Simulation summary

clean (110)-oriented GaAs surface, reaction Bi (adatom) + As (top layer) → Bi (top layer) + As (adatom) (incorporation of an adatom), surface cell area 1.35 nm² by r2SCAN+rVV10 => mean length of the bonds between the bismuth adatom and neighbouring substrate atoms 3.10 Å, ⟨r⟩ of the Bi–host bonds with Bi embedded in the topmost layer 2.73 Å